Simulation summary

Ta4N5 [No. 87], He interstitial (He_i) by r2SCAN -> binding energy for single-He insertion -1.10 eV, V(host + one He atom) − V(host) 1.7 Å3, change in total magnetic moment of the cell on adding one He atom 0.00 μB
CaNi3ZnAl [No. 187], He interstitial (He_i) by r2SCAN -> binding energy for single-He insertion -1.33 eV, V(host + one He atom) − V(host) 4.1 Å3, change in total magnetic moment of the cell on adding one He atom 0.00 μB
HfAl4C4 [No. 164], He interstitial (He_i) by r2SCAN -> binding energy for single-He insertion -1.87 eV, V(host + one He atom) − V(host) 3.1 Å3, change in total magnetic moment of the cell on adding one He atom 0.00 μB
CrB-type ScSi [No. 63], He interstitial (He_i) by r2SCAN -> binding energy for single-He insertion -2.28 eV, V(host + one He atom) − V(host) 5.0 Å3, change in total magnetic moment of the cell on adding one He atom 0.00 μB
zircon (ZrSiO4), He interstitial (He_i) by r2SCAN -> binding energy for single-He insertion -1.72 eV, V(host + one He atom) − V(host) 2.5 Å3, change in total magnetic moment of the cell on adding one He atom 0.00 μB
Sr2InRuO6 [No. 12], He interstitial (He_i) by r2SCAN -> binding energy for single-He insertion -1.37 eV, V(host + one He atom) − V(host) 3.6 Å3, change in total magnetic moment of the cell on adding one He atom 0.00 μB
Ag2CuSbTe4 [No. 121], He interstitial (He_i) by r²SCAN+rVV10 -> binding energy for single-He insertion -0.44 eV, V(host + one He atom) − V(host) 4.1 Å3, change in total magnetic moment of the cell on adding one He atom 0.00 μB
orthorhombic MgSnN2, He interstitial (He_i) by r2SCAN -> binding energy for single-He insertion -1.20 eV, V(host + one He atom) − V(host) 3.2 Å3, change in total magnetic moment of the cell on adding one He atom 0.00 μB
Ca3Pt3Ga [Cmcm], interstitial He by r2SCAN -> binding energy for single-He insertion -1.10 eV, V(host + one He atom) − V(host) 4.5 Å3, change in total magnetic moment of the cell on adding one He atom 0.00 μB
CuGe12Si16P3 [No. 1], He interstitial (He_i) by r2SCAN -> binding energy for single-He insertion -1.02 eV, V(host + one He atom) − V(host) 4.5 Å3, change in total magnetic moment of the cell on adding one He atom 0.00 μB
Ti5NbC4 [No. 12], He interstitial (He_i) by r2SCAN -> binding energy for single-He insertion -2.43 eV, V(host + one He atom) − V(host) 4.7 Å3, change in total magnetic moment of the cell on adding one He atom -1.64 μB
La15Ni8O32 [No. 8], He interstitial (He_i) by r2SCAN -> binding energy for single-He insertion -0.11 eV, V(host + one He atom) − V(host) 1.6 Å3, change in total magnetic moment of the cell on adding one He atom 0.00 μB